transition-state theory on rev-vdW-DF2//r²SCAN+rVV10 predicts that the etch step (*Si)GeBr3 + HF(g) → *SiH + GeBr3F(g) (HF breaking the last Ge-Si back bond) on mono-H-terminated Si(111), one H per top-layer Si (1.15 nm² cell) (remark: r2SCAN+rVV10 missed its lab check on barriers; a lower path may exist) has a base-10 logarithm of the forward rate per unoccupied site in s⁻¹, from the gas at 1 Torr, 25 °C of -29.3, a base-10 logarithm of the forward rate per unoccupied site in s⁻¹, from the gas at 1 Torr, 250 °C of -15.5, a base-10 logarithm of the forward rate per unoccupied site in s⁻¹, from the gas at 1 Torr, 600 °C of -8.1, a log10 k_ads→TS (s⁻¹) at 25 °C, adsorbed state as reactant of -23.9 and a log10 k_ads→TS (s⁻¹) at 250 °C, adsorbed state as reactant of -8.7.
transition-state theory on HSE06-D3(BJ)//r²SCAN+rVV10 with a ωB97M-V cluster correction gives the etch step (*O)SiF3 + CF2(g) → SiF3-CF2-*O (CF2 inserting into the Si-O back bond; once the site has reacted with 2 HF) on single-silanol-terminated (101) surface of α-cristobalite SiO2 with a hydroxyl density of 4.9 nm⁻² (1.63 nm² cell) (remark: r2SCAN+rVV10 missed its lab check on barriers) a log10 of the forward rate per vacant site (s⁻¹) from the gas at a reactant partial pressure of 1 Torr and 25 °C of -13.8, a log10 of the forward rate per vacant site (s⁻¹) from the gas at a reactant partial pressure of 1 Torr and 250 °C of -7.9, a log10 of the forward rate per vacant site (s⁻¹) from the gas at a reactant partial pressure of 1 Torr and 600 °C of -4.6, a log10 of the elementary-step rate constant in s⁻¹ from the adsorbed state at T = 25 °C of -7.3, a log10 of the elementary-step rate constant in s⁻¹ from the adsorbed state at T = 250 °C of 0.5 and a log10 of the elementary-step rate constant in s⁻¹ from the adsorbed state at T = 600 °C of 4.6.